Simulation summary

Formula, Symmetry, Method, Remark, Highest Γ-point phonon frequency [1/cm]
Nb2W5, "R-3m, #166", DFT-PBEsol, without LO-TO splitting, 260